Simulation summary

CH3NCHC(CH2)O adsorbed at the Ni-terminated (100) face of δ-Ni2Si, with axes b < a < c was studied in rev-vdW-DF2, where its shortest C–Ni bond length between adsorbate and surface equals 2.03 angstrom, its shortest O–Si bond length between adsorbate and surface equals 1.74 angstrom, its shortest N–Si bond length between adsorbate and surface equals 1.90 angstrom, its shortest N–Ni bond length between adsorbate and surface equals 2.00 angstrom, its maximum C-C bond length within the adsorbate equals 1.48 angstrom and its intra-adsorbate C–O bond length equals 1.39 angstrom. CNH on Al/Ni-terminated NiAl(110) in the presence of preadsorbed CN (6.4 × 10¹⁴ cm⁻²) (slab area 0.94 × 10⁻¹⁴ cm² per cell) was studied in rev-vdW-DF2 (remark: the layer rearranges into a higher form than its reference, and a lower one may exist), where its shortest C–Ni bond length between adsorbate and surface equals 1.79 angstrom, its intra-adsorbate C–N bond length equals 1.18 angstrom and its intra-adsorbate N–H bond length equals 1.02 angstrom. CH2CN adsorbed on the Ni (111) facet was studied in rev-vdW-DF2, where its shortest C–Ni bond length between adsorbate and surface equals 2.01 angstrom, its shortest N–Ni bond length between adsorbate and surface equals 1.90 angstrom, its intra-adsorbate C–H bond length equals 1.09 angstrom, its C-C bond length of the adsorbed species equals 1.42 angstrom and its intra-adsorbate C–N bond length equals 1.29 angstrom.